DFT results

According to PBEsol, rhombohedral ScMgAlO₄ [No. 160] has a cell volume per atom of 10.7 Å^3/atom.
According to PBEsol, Ba2Nb2O7 [C2/m] has a cell volume per atom of 20.0 Å^3/atom.